Simulation summary

r2SCAN run on defect chalcopyrite CdGa₂Se₄ (space group I4̄), Hg_Ga (site 1 of 2), 1 in 10 finished: lattice constant a = 5.791 Å, lattice constant c = 10.96 Å, mean distance from the doped site to its 4 nearest neighbours = 2.657 Å, change in volume per atom = 0.388 %